F-43m ZnS(110)/F-43m BP(110) interface | r²SCAN+rVV10 with HSE06 band edges | valence offset (film less substrate): -1.76 eV | conduction offset (film less substrate): -0.301 eV
Pnma P<sub>2</sub>O<sub>5</sub>(100)/F-43m AlSb(110) interface | r²SCAN+rVV10 with HSE06 band edges | valence offset (film less substrate): -6.29 eV | conduction offset (film less substrate): -0.239 eV
Fm-3m SrF2(111) on Fm-3m K2PdCl6(111) | r²SCAN+rVV10 with HSE06 band edges | valence offset (film less substrate): -1.66 eV | conduction offset (film less substrate): 5.27 eV
vertical MoSSe/Mo<sub>0.5</sub>W<sub>0.5</sub>Se<sub>2</sub> heterostructure of monolayers | r²SCAN+rVV10 | binding energy: 17.5 meV/Å² | spacing: 3.54 Å | interface dipole: -0.0146 eV
Fm-3m CaSe(100) on P-4m2 AlInAs2(100) [zincblende (110)], fit 2 | r²SCAN+rVV10 with HSE06 band edges | valence offset (film less substrate): -0.642 eV | conduction offset (film less substrate): 0.807 eV
WTe<sub>3</sub>O<sub>12</sub> in P-1, #2 | DD-RSH-CAM with spin-orbit coupling | calculated band gap: 4.57 eV
HfTaC2 in R-3m | r2SCAN | strain at the best match to AlN(0001) that keeps its symmetry: 3.2 % | smallest cell that fits AlN(0001) within 2%: 109 Å² | strain at the best simple match to AlN(0001) that keeps its symmetry: 3.2 % | strain at the best simple match to AlN(0001): 3.2 %
interface of GeSn (9.375% Sn) with SiGe (53.125% Ge), (001) orientation, at the in-plane lattice constant of Si<sub>0.25</sub>Ge<sub>0.75</sub> | HSE06+SOC | electron barrier from the first layer into the second: -0.190 eV | hole barrier from the first layer into the second: 0.598 eV | calculated first layer's gap: 0.428 eV | calculated second layer's gap: 0.836 eV
Hf<sub>3</sub>N in R-3m, #166, partner: Mg(0001) | r2SCAN | work of adhesion to Mg(0001) by r2SCAN: 2.77 J/m² | wetting ratio with Mg(0001) by r2SCAN: 2.26
Co<sub>3</sub>Si<sub>5</sub>P in P-3m1, #164, compare: mixture | LDA | volume in LDA: 12.20 Å³ per atom | formation energy in LDA: -0.601 eV per atom
Fm-3m Ar(110)/Pnma MoO<sub>3</sub>(100) interface | r²SCAN+rVV10 with HSE06 band edges | valence offset (film less substrate): -1.45 eV | conduction offset (film less substrate): 5.76 eV
I4/mmm In(101)/Fm-3m ThO<sub>2</sub>(111) stack | r²SCAN+rVV10 (remark: this method failed a lab check: work of separation) | work of separation: 0.567 J/m²